Simulation summary

| Formula | Symmetry | System | Method | Remark | Peak directionally averaged thermoelectric power factor for electrons, predicted by a model fit to full matrix elements [μW/(cm K²)] |
|---|---|---|---|---|---|
| trigonal ZrGe2O6 | P-31m, trigonal | carriers: electrons | a model fitted to full electron-phonon transport (PBEsol, on bands fitted to HSE06's, with spin-orbit coupling) | - | 33 |
| orthorhombic BiGaO3 (bismuth gallium oxide) | Pcca, orthorhombic | - | a model fitted to full electron-phonon transport (PBEsol, on bands fitted to HSE06's) | - | 2.6 |
| tetragonal HgLi2SiTe4 | I-42m, tetragonal | - | a model fitted to full electron-phonon transport (PBEsol, on bands fitted to HSE06's, with spin-orbit coupling) | - | 10 |
| tetragonal Zn2TeS | I-42d, tetragonal | - | a model fitted to full electron-phonon transport (PBEsol, on bands fitted to HSE06's) | - | 5.8 |
| BaCaBr4 | P2/c | - | a model fitted to full electron-phonon transport (PBEsol, on bands fitted to HSE06's) | - | 1.6 |
| BaZrN2 | P4/nmm | - | a model fitted to full electron-phonon transport (PBEsol, on bands fitted to HSE06's) | - | 6.9 |
| monoclinic Cd3Se2S | Cc, monoclinic | - | a model fitted to full electron-phonon transport (PBEsol, on bands fitted to HSE06's) | - | 5.3 |
| trigonal CdAs2O6 | P-31m, trigonal | - | a model fitted to full electron-phonon transport (PBEsol, on bands fitted to HSE06's) | - | 3.1 |
| tetragonal Zn2SeS | P-4m2, tetragonal | - | a model fitted to full electron-phonon transport (PBEsol, on bands fitted to HSE06's) | - | 4.5 |
| WS2 | P63/mmc | - | a model fitted to full electron-phonon transport (PBEsol, on bands fitted to HSE06's, with spin-orbit coupling) | - | 53 |
| spinel CdIn2O4 | Fd-3m | - | a model fitted to full electron-phonon transport (PBEsol, on bands fitted to HSE06's) | - | 4.6 |
| rhombohedral SnS2 (tin sulfide) | R-3m, rhombohedral | - | a model fitted to full electron-phonon transport (PBEsol, on bands fitted to HSE06's) | not converged | 9.2 |
| orthorhombic BaCdO2 (barium cadmium oxide) | Pnma, orthorhombic | - | a model fitted to full electron-phonon transport (PBEsol, on bands fitted to HSE06's) | - | 2.6 |
| chalcopyrite CdGeP2 | - | carriers: electrons | a model fitted to full electron-phonon transport (PBEsol, on bands fitted to HSE06's) | - | 17 |
| tetragonal MgBeSe2 (magnesium beryllium selenide) | I-42d, tetragonal | - | a model fitted to full electron-phonon transport (PBEsol, on bands fitted to HSE06's) | - | 5.2 |
| tetragonal CuZn2AlTe4 (copper zinc aluminum telluride) | I-42m, tetragonal | - | a model fitted to full electron-phonon transport (PBEsol, on bands fitted to HSE06's) | - | 9.6 |